Relaxed structures from a DFT study of octafluorocyclobutane adsorbed on Si(111), with one CH3 on each top Si atom

They can include metastable forms and reference structures, such as a clean host or a free molecule. Learned potentials proposed many of the starting structures, and made any amorphous part.

A slab (C13F8H36Si54), relaxed in r2SCAN+rVV10 with the first 27 atoms held:
111
Lattice="11.531 0 0 -5.7655 9.9862 0 0 0 32" pbc="T T F"
H 1.919 1.111 5
H 5.762 1.111 5
H 9.606 1.111 5
H -0.003 4.44 5
H 3.841 4.44 5
H 7.684 4.44 5
H -1.925 7.769 5
H 1.919 7.769 5
H 5.762 7.769 5
Si 1.922 1.11 6.495
Si 5.766 1.11 6.495
Si 9.609 1.11 6.495
Si 0 4.438 6.495
Si 3.844 4.438 6.495
Si 7.687 4.438 6.495
Si -1.922 7.767 6.495
Si 1.922 7.767 6.495
Si 5.766 7.767 6.495
Si 0 0 7.28
Si 3.844 0 7.28
Si 7.687 0 7.28
Si -1.922 3.329 7.28
Si 1.922 3.329 7.28
Si 5.766 3.329 7.28
Si -3.844 6.657 7.28
Si 0 6.657 7.28
Si 3.844 6.657 7.28
Si 0 0.001 9.629
Si 7.687 0.001 9.629
Si -1.922 3.329 9.629
Si 1.921 3.329 9.629
Si 5.766 3.329 9.628
Si -3.843 6.658 9.629
Si -0.001 6.658 9.629
Si 3.843 6.658 9.629
Si -1.922 9.985 9.628
Si 0 2.22 10.415
Si 3.844 2.218 10.411
Si 7.688 2.22 10.415
Si -1.921 5.548 10.417
Si 1.921 5.549 10.412
Si 5.767 5.549 10.412
Si -3.843 8.877 10.415
Si 0 8.877 10.415
Si 3.844 8.877 10.415
Si 0 2.219 12.766
Si 3.843 2.215 12.758
Si 7.687 2.219 12.765
Si -1.922 5.546 12.769
Si 1.92 5.548 12.76
Si 5.767 5.548 12.76
Si -3.844 8.875 12.765
Si 0 8.875 12.766
Si 3.843 8.876 12.765
Si 3.844 4.436 13.538
Si 1.923 1.108 13.554
Si 5.765 1.109 13.555
Si 9.609 1.109 13.556
Si 0.003 4.437 13.559
Si 7.686 4.437 13.559
Si -1.922 7.766 13.557
Si 1.923 7.766 13.556
Si 5.765 7.766 13.554
C 3.844 4.44 15.441
C 1.929 1.116 15.46
C 5.768 1.119 15.461
C 9.611 1.111 15.463
C 0.01 4.439 15.466
C 7.681 4.441 15.466
C -1.917 7.771 15.464
C 1.929 7.764 15.462
C 5.771 7.765 15.46
H 2.338 2.052 15.843
H 6.192 2.05 15.841
H 4.457 3.627 15.834
H 2.833 4.318 15.831
H 4.242 5.38 15.826
H 2.541 6.947 15.848
H 6.388 6.952 15.846
H -1.51 8.707 15.849
H 6.17 8.703 15.85
H 2.538 0.299 15.853
H 6.364 0.294 15.856
H 10.22 0.293 15.853
H 0.918 1.003 15.857
H 4.756 1.025 15.858
H 8.599 0.994 15.854
H 10.015 2.047 15.851
H 0.615 3.619 15.856
H 8.284 3.621 15.86
H -1.002 4.328 15.861
H 6.667 4.33 15.855
H 0.422 5.373 15.854
H 8.089 5.376 15.855
H -1.309 6.953 15.855
H 0.919 7.643 15.858
H 4.763 7.636 15.858
H -2.929 7.657 15.858
H 2.334 8.7 15.852
F 5.45 5.754 18.149
F 5.574 3.097 18.241
F 2.912 3.041 18.283
F 2.789 5.706 18.3
C 5.032 3.657 19.327
C 4.98 5.229 19.285
C 3.459 3.604 19.364
C 3.408 5.178 19.359
F 5.554 5.82 20.334
F 5.608 3.171 20.429
F 2.961 3.049 20.471
F 2.912 5.697 20.486

A slab (C13F8H36Si54), relaxed in r2SCAN+rVV10 with the first 27 atoms held:
111
Lattice="11.531 0 0 -5.7655 9.9862 0 0 0 32" pbc="T T F"
H 1.919 1.111 5
H 5.762 1.111 5
H 9.606 1.111 5
H -0.003 4.44 5
H 3.841 4.44 5
H 7.684 4.44 5
H -1.925 7.769 5
H 1.919 7.769 5
H 5.762 7.769 5
Si 1.922 1.11 6.495
Si 5.766 1.11 6.495
Si 9.609 1.11 6.495
Si 0 4.438 6.495
Si 3.844 4.438 6.495
Si 7.687 4.438 6.495
Si -1.922 7.767 6.495
Si 1.922 7.767 6.495
Si 5.766 7.767 6.495
Si 0 0 7.28
Si 3.844 0 7.28
Si 7.687 0 7.28
Si -1.922 3.329 7.28
Si 1.922 3.329 7.28
Si 5.766 3.329 7.28
Si -3.844 6.657 7.28
Si 0 6.657 7.28
Si 3.844 6.657 7.28
Si 3.844 0.001 9.629
Si 7.688 0 9.629
Si -1.922 3.329 9.629
Si 1.923 3.329 9.628
Si 5.766 3.329 9.63
Si -3.845 6.658 9.629
Si 0 6.658 9.629
Si 3.845 6.658 9.629
Si -5.765 9.985 9.628
Si 0.001 2.217 10.41
Si 3.845 2.219 10.416
Si 7.688 2.219 10.416
Si -1.923 5.549 10.412
Si 1.924 5.549 10.411
Si 5.767 5.547 10.418
Si -3.842 8.877 10.416
Si 0.001 8.877 10.415
Si 3.845 8.876 10.415
Si 0 2.215 12.757
Si 3.844 2.219 12.767
Si 7.688 2.218 12.766
Si -1.922 5.548 12.76
Si 1.925 5.548 12.759
Si 5.767 5.545 12.77
Si -3.842 8.875 12.768
Si 0 8.876 12.765
Si 3.845 8.874 12.764
Si 0.002 4.435 13.536
Si 1.922 1.109 13.557
Si 5.766 1.108 13.557
Si 9.611 1.107 13.553
Si 3.844 4.438 13.559
Si 7.692 4.436 13.56
Si -1.919 7.765 13.557
Si 1.923 7.765 13.554
Si 5.767 7.765 13.557
C 0.001 4.433 15.438
C 1.923 1.121 15.463
C 5.768 1.111 15.463
C 9.618 1.115 15.459
C 3.837 4.444 15.466
C 7.701 4.438 15.468
C -1.911 7.762 15.464
C 1.927 7.764 15.46
C 5.771 7.771 15.464
H 2.345 2.053 15.845
H 10.026 2.052 15.84
H 0.622 3.625 15.827
H -1.009 4.3 15.826
H 0.39 5.376 15.826
H 2.539 6.948 15.848
H 2.33 8.701 15.849
H 6.18 8.707 15.849
H 2.519 0.296 15.858
H 6.377 0.294 15.854
H 10.228 0.299 15.852
H 0.91 1.025 15.859
H 4.756 0.993 15.855
H 8.608 1.002 15.856
H 6.171 2.048 15.851
H 4.432 3.619 15.862
H 8.306 3.617 15.857
H 2.822 4.345 15.855
H 6.69 4.327 15.863
H 4.255 5.376 15.853
H 8.113 5.372 15.855
H -1.297 6.948 15.85
H 6.378 6.952 15.855
H -2.921 7.638 15.86
H 0.917 7.642 15.855
H 4.759 7.659 15.858
H -1.51 8.7 15.852
F -0.86 2.897 18.246
F 1.766 3.344 18.22
F -1.309 5.528 18.228
F 1.321 5.968 18.196
C -0.406 3.538 19.327
C 1.146 3.8 19.312
C -0.669 5.09 19.315
C 0.883 5.352 19.298
F -0.836 2.929 20.434
F 1.775 3.371 20.408
F -1.277 5.538 20.416
F 1.334 5.984 20.384

A slab (C13F8H36Si54), relaxed in r2SCAN+rVV10 with the first 27 atoms held:
111
Lattice="11.531 0 0 -5.7655 9.9862 0 0 0 32" pbc="T T F"
H 1.919 1.111 5
H 5.762 1.111 5
H 9.606 1.111 5
H -0.003 4.44 5
H 3.841 4.44 5
H 7.684 4.44 5
H -1.925 7.769 5
H 1.919 7.769 5
H 5.762 7.769 5
Si 1.922 1.11 6.495
Si 5.766 1.11 6.495
Si 9.609 1.11 6.495
Si 0 4.438 6.495
Si 3.844 4.438 6.495
Si 7.687 4.438 6.495
Si -1.922 7.767 6.495
Si 1.922 7.767 6.495
Si 5.766 7.767 6.495
Si 0 0 7.28
Si 3.844 0 7.28
Si 7.687 0 7.28
Si -1.922 3.329 7.28
Si 1.922 3.329 7.28
Si 5.766 3.329 7.28
Si -3.844 6.657 7.28
Si 0 6.657 7.28
Si 3.844 6.657 7.28
Si -0.001 0 9.629
Si 3.843 0 9.628
Si 7.687 0 9.629
Si -1.922 3.329 9.629
Si 1.921 3.329 9.628
Si 5.766 3.329 9.628
Si -3.843 6.659 9.628
Si -0.001 6.659 9.628
Si 3.843 6.658 9.628
Si 0 2.219 10.415
Si 3.844 2.218 10.412
Si 7.688 2.219 10.414
Si -1.921 5.548 10.414
Si 1.921 5.549 10.41
Si 5.767 5.549 10.41
Si -3.844 8.877 10.416
Si 0 8.877 10.416
Si 3.843 8.877 10.415
Si 0 2.219 12.765
Si 3.844 2.218 12.76
Si 7.688 2.218 12.764
Si -1.92 5.548 12.764
Si 1.92 5.549 12.758
Si 5.769 5.549 12.758
Si -3.844 8.877 12.767
Si 0 8.878 12.767
Si 3.843 8.875 12.765
Si 3.845 4.44 13.537
Si 1.923 1.111 13.557
Si 5.765 1.111 13.557
Si 9.61 1.108 13.555
Si 0.002 4.438 13.554
Si 7.689 4.438 13.552
Si -1.921 7.767 13.556
Si 1.922 7.766 13.556
Si 5.766 7.765 13.555
C 3.844 4.44 15.439
C 1.926 1.114 15.464
C 5.763 1.116 15.464
C 9.611 1.108 15.462
C 0.006 4.442 15.46
C 7.684 4.437 15.457
C -1.925 7.766 15.462
C 1.92 7.757 15.462
C 5.758 7.759 15.462
H 4.476 3.642 15.83
H 8.295 3.623 15.85
H 2.835 4.29 15.825
H 6.67 4.312 15.84
H 0.412 5.378 15.847
H 4.218 5.388 15.83
H 2.511 6.925 15.849
H -2.938 7.65 15.85
H 4.741 7.656 15.844
H 2.532 0.294 15.855
H 6.367 0.295 15.857
H 10.22 0.29 15.851
H 0.914 1.001 15.855
H 4.75 1.005 15.854
H 8.599 0.99 15.852
H 2.335 2.048 15.854
H 10.015 2.044 15.852
H 6.172 2.05 15.854
H 0.616 3.626 15.852
H -1.005 4.326 15.853
H 8.079 5.375 15.852
H -1.32 6.946 15.854
H 6.349 6.93 15.856
H 0.905 7.656 15.851
H -1.519 8.7 15.854
H 2.342 8.682 15.86
H 6.173 8.687 15.858
F 5.616 4.81 18.197
F 1.954 4.892 18.199
F 3.829 6.781 18.236
F 3.742 2.92 18.383
C 2.674 4.916 19.326
C 4.9 4.865 19.324
C 3.812 6.003 19.322
C 3.762 3.78 19.404
F 5.712 4.886 20.382
F 1.865 4.972 20.385
F 3.829 6.754 20.426
F 3.749 3.117 20.564

A slab (C13F8H36Si54), relaxed in r2SCAN+rVV10 with the first 27 atoms held:
111
Lattice="11.531 0 0 -5.7655 9.9862 0 0 0 32" pbc="T T F"
H 1.919 1.111 5
H 5.762 1.111 5
H 9.606 1.111 5
H -0.003 4.44 5
H 3.841 4.44 5
H 7.684 4.44 5
H -1.925 7.769 5
H 1.919 7.769 5
H 5.762 7.769 5
Si 1.922 1.11 6.495
Si 5.766 1.11 6.495
Si 9.609 1.11 6.495
Si 0 4.438 6.495
Si 3.844 4.438 6.495
Si 7.687 4.438 6.495
Si -1.922 7.767 6.495
Si 1.922 7.767 6.495
Si 5.766 7.767 6.495
Si 0 0 7.28
Si 3.844 0 7.28
Si 7.687 0 7.28
Si -1.922 3.329 7.28
Si 1.922 3.329 7.28
Si 5.766 3.329 7.28
Si -3.844 6.657 7.28
Si 0 6.657 7.28
Si 3.844 6.657 7.28
Si -0.001 0.002 9.629
Si 3.844 0.002 9.629
Si 7.684 0.003 9.629
Si -1.923 3.33 9.63
Si 1.921 3.33 9.63
Si 5.764 3.329 9.629
Si -3.844 6.658 9.629
Si -0.001 6.659 9.63
Si 3.842 6.659 9.629
Si -0.001 2.221 10.416
Si 3.843 2.22 10.417
Si 7.687 2.221 10.418
Si -1.922 5.549 10.416
Si 1.921 5.549 10.417
Si 5.765 5.547 10.411
Si -3.843 8.879 10.411
Si 0 8.877 10.418
Si 3.841 8.879 10.41
Si -0.002 2.221 12.767
Si 3.842 2.22 12.768
Si 7.686 2.221 12.769
Si -1.923 5.549 12.767
Si 1.92 5.549 12.768
Si 5.764 5.545 12.76
Si -3.841 8.88 12.76
Si 0 8.877 12.77
Si 3.839 8.88 12.758
Si 5.765 7.768 13.531
Si 1.92 1.11 13.559
Si 5.765 1.111 13.56
Si 9.608 1.11 13.559
Si -0.001 4.439 13.559
Si 3.843 4.44 13.559
Si 7.685 4.441 13.56
Si -1.923 7.768 13.559
Si 1.923 7.768 13.561
C 5.748 7.778 15.434
C 1.921 1.108 15.465
C 5.766 1.113 15.467
C 9.609 1.112 15.466
C -0.001 4.443 15.466
C 3.847 4.445 15.466
C 7.681 4.452 15.467
C -1.932 7.77 15.465
C 1.929 7.771 15.468
H 6.357 6.966 15.836
H -2.947 7.654 15.849
H 4.73 7.656 15.804
H 6.139 8.723 15.815
H 2.53 0.289 15.855
H 6.372 0.294 15.858
H 10.216 0.295 15.86
H 0.91 0.99 15.86
H 4.753 0.998 15.858
H 8.597 0.997 15.858
H 2.327 2.043 15.856
H 6.173 2.048 15.856
H 10.015 2.048 15.854
H 0.605 3.625 15.858
H 4.451 3.625 15.858
H 8.285 3.634 15.864
H -1.014 4.329 15.857
H 2.834 4.335 15.858
H 6.668 4.342 15.857
H 0.406 5.378 15.854
H 4.257 5.379 15.854
H 8.089 5.388 15.853
H 2.53 6.948 15.86
H -1.328 6.952 15.861
H 0.916 7.664 15.861
H -1.53 8.706 15.858
H 2.344 8.703 15.857
F -4.247 8.89 18.109
F 4.616 6.766 18.272
F 7.291 6.714 18.384
F 4.62 8.956 18.394
C 5.183 7.829 18.844
C 6.757 7.872 18.791
C 5.249 7.771 20.414
C 6.795 8.04 20.354
F -4.421 9.288 20.722
F 4.961 6.553 20.89
F -3.975 7.161 21.005
F 4.531 8.695 21.05
